Calculated properties

| formula | case | functional | remark | result |
|---|---|---|---|---|
| cubic CoSi2(111)/cubic MgSe(100) stack | - | r²SCAN+rVV10 | - | shortest film–substrate distance 2.50 Å; interface dipole potential 1.28 eV |
| CuPd(110) coating on Mo-terminated tungsten carbide-structured MoC(0001) | - | r²SCAN+rVV10 | - | work of separation (WoS) 4.23 J m⁻²; work of adhesion (lesser of the work of separation and twice the metal surface energy) 3.90 J m⁻²; θc 0 degrees; interfacial distance 2.24 Å |
| MoIr3/diamond(111) interface | - | r²SCAN with HSE06 band edges | this method failed its lab check | electron injection barrier 3.87 eV; hole injection barrier 1.42 eV |
| Fm-3m HfO2(110) on Im-3m W(110) | - | r²SCAN+rVV10 | this method missed its lab check | out-of-plane high-frequency dielectric constant of the film 4.93 |
| amorphous ZrO2–crystalline ScVN2 interface, interfacial oxygen 7 nm⁻² | - | r²SCAN with HSE06 band edges | a learned potential made the glass; doubtful | hole injection barrier 4.175 eV |
| Mg/ZnO(10-10) interface | - | DFT (r2SCAN) | - | specific interfacial energy -6.41 J m⁻² |
| rhombohedral Th3N4(01-15)/4H-CdBr2(0001) stack | - | r²SCAN+rVV10 | - | work of interfacial separation 0.36 J m⁻²; shortest film–substrate distance 3.24 Å; interface dipole potential -0.25 eV |
| hexagonal CdSe(11-20)/orthorhombic Pb2OClF(001) stack | - | r²SCAN+rVV10 | - | work of interfacial separation 0.53 J m⁻²; shortest film–substrate distance 2.27 Å; interface dipole potential 0.25 eV |
| tetragonal ZrSiS(001)/monoclinic Sc2Si2O7(110) stack | - | r²SCAN+rVV10 | - | shortest film–substrate distance 2.90 Å; interface dipole potential -0.10 eV |
| cubic SrTl(100)/monoclinic As2Se3(010) stack | - | r²SCAN+rVV10 | - | shortest film–substrate distance 2.80 Å; interface dipole potential -1.70 eV |
| Cu(001) on LiNbO3(11−20) (lithium niobate structure) | - | r²SCAN+rVV10 | this method failed a lab check: a work of adhesion's change between two substrates | work of separation (WoS) 0.90 J m⁻²; work of adhesion (lesser of the work of separation and twice the metal surface energy) 0.90 J m⁻²; θc 124 degrees |
| stannite Cu2CdSnTe4(101)/zircon-type GdVO4(100) stack | - | r²SCAN+rVV10 | - | work of interfacial separation 0.39 J m⁻²; shortest film–substrate distance 2.18 Å; interface dipole potential 0.38 eV |
| rhombohedral Ni3C(01-12)/rhombohedral AlF3(11-20) stack | - | r²SCAN+rVV10 | - | shortest film–substrate distance 1.98 Å; interface dipole potential -1.41 eV |
| orthorhombic Sr3As4(110) on top of hexagonal InN(11-20) | - | r²SCAN+rVV10 with HSE06 band edges | - | Ev(film) - Ev(substrate) 0.97 eV; Ec(film) - Ec(substrate) 1.41 eV |
| cubic Cu3Au(111)/orthorhombic W2C(010) stack | - | r²SCAN+rVV10 | - | work of interfacial separation 3.87 J m⁻²; shortest film–substrate distance 1.99 Å; work function difference (film minus the substrate) 0.23 eV |
| cubic PtP2(110)/cubic GaN(110) stack | - | r²SCAN+rVV10 | - | work of interfacial separation 2.02 J m⁻²; shortest film–substrate distance 1.67 Å; interface dipole potential 0.53 eV |
| Ni3Sn4/GaN(10-10) interface | - | DFT (r2SCAN) | - | specific interfacial energy 1.67 J m⁻² |
| BiScO3/NaTa0.75Nb0.25O3 on KTaO3(001) | - | a dielectric-dependent hybrid + spin-orbit coupling | - | Ev(first layer) - Ev(second layer) 0.808 eV; theoretical band gap of the first layer 3.525 eV; theoretical band gap of the second layer 3.666 eV |
| hexagonal Cd(0001) contact on hexagonal CdSe(0001)A | - | r²SCAN+rVV10 with HSE06 band edges | this method failed a lab check: a barrier's change between two metals on one substrate | electron injection barrier 0.23 eV; hole injection barrier 1.23 eV |
| TaRu/Ge(110) interface | - | r²SCAN with HSE06 band edges | this method failed its lab check | electron injection barrier 0.59 eV; hole injection barrier 0.06 eV |
| orthorhombic Sr3GeO(010)/triclinic HfZrO4(001) [baddeleyite (001)] stack | - | r²SCAN+rVV10 | - | work of interfacial separation 1.65 J m⁻²; shortest film–substrate distance 1.93 Å; interface dipole potential -0.99 eV |
| tetragonal WSi2(101)/cubic Y2O3(110) stack | - | r²SCAN+rVV10 | this method failed a lab check: work of separation | work of interfacial separation 1.33 J m⁻² |
| orthorhombic Nb3B4(001)/tetragonal Mo3B2(100) stack | - | r²SCAN+rVV10 | - | work of interfacial separation 5.82 J m⁻²; shortest film–substrate distance 2.48 Å; work function difference (film minus the substrate) 0.73 eV |
| orthorhombic InGaN2(010) [wurtzite (10-10)] on top of rhombohedral MnTiO3(01-12) | - | r²SCAN+rVV10 with HSE06 band edges | - | Ev(film) - Ev(substrate) -0.22 eV; Ec(film) - Ec(substrate) -1.99 eV |
| C2221 Y3TaO7(110) on R-3m SnSb2Te4(0001) | - | r²SCAN+rVV10 | - | work of interfacial separation 0.41 J m⁻²; shortest film–substrate distance 2.66 Å; interface dipole potential 0.20 eV |
| trigonal PtSe2(0001)/anti-ThCr2Si2-type Gd2BiO2(001) stack | - | r²SCAN+rVV10 | - | work of interfacial separation 2.24 J m⁻²; shortest film–substrate distance 2.88 Å; work function difference (film minus the substrate) 1.03 eV |
| tetragonal AgInSe2(110) on top of tetragonal AlInAs2(112) [zincblende (110)], coincidence cell 2 | - | r²SCAN+rVV10 with HSE06 band edges | not checked against measurements | Ev(film) - Ev(substrate) -0.40 eV; Ec(film) - Ec(substrate) -0.92 eV |
| amorphous HfO2–Co3Si interface | - | r²SCAN with HSE06 band edges | a learned potential made the glass; doubtful | hole injection barrier 3.519 eV |
| orthorhombic La3TaO7(001)/orthorhombic YAlO3(001) stack | - | r²SCAN+rVV10 | - | work of interfacial separation 2.07 J m⁻²; shortest film–substrate distance 1.91 Å; interface dipole potential -1.21 eV |
| pyrochlore Gd2Ti2O7(100)/orthorhombic MgSiN2(010) stack | - | r²SCAN+rVV10 | - | work of interfacial separation 1.75 J m⁻²; shortest film–substrate distance 1.72 Å; interface dipole potential -1.42 eV |
| Cl_i at the PtSi(110)/Si0.5Ge0.5(111) interface | 1.25×10¹⁴ per cm² | hybrid DFT (HSE06) | a lone dopant may differ; an idealized interface; the same calculation in r2SCAN failed its lab check | energy to transfer the dopant from the Si0.5Ge0.5 interior to the interface -2.61 eV; energy to transfer the dopant from the PtSi interior to the interface -5.19 eV; ΔE for solute transfer (bulk Si0.5Ge0.5 → bulk PtSi) 2.58 eV |
| amorphous Hf0.8Al0.2O1.9–GaN interface | - | r²SCAN with hybrid band edges | a learned potential made the glass; this method failed a lab check: barrier for electrons | conduction band offset (insulator minus the semiconductor) 2.218 eV |